Simulation summary

crystal  system  functional  remark  BE(Ti 2p3/2) relative to the Fermi edge with single-line experimental calibration [eV]
clean TiN(100) surface  surface Ti atom (bonded to 5 N, and to F of the adsorbate; 0.1 Å below the adsorbate-free surface's top heavy atom) beside reacted hexafluorobutadiene (split into C4F5 (on Ti) and F (on Ti)), surface concentration Γ = 0.86 nm⁻²  r2SCAN ΔSCF on r2SCAN+rVV10 geometries  its lab check passed, but had no case like this; its calibration, in a metal, may not carry over; other products may be lower  454.94
bare C54-phase TiSi$_2$(001)  surface Ti atom (bonded to 8 Si, and to O of the adsorbate; level with the adsorbate-free surface's top heavy atom; one of 2 alike) beside intact adsorbed acetic acid, surface concentration Γ = 0.64 nm⁻²  r2SCAN ΔSCF on r2SCAN+rVV10 geometries  its lab check passed, but had no case like this; the thin slab distorts; the surface is metastable, as it has a lower form; its calibration, in a metal, may not carry over  453.90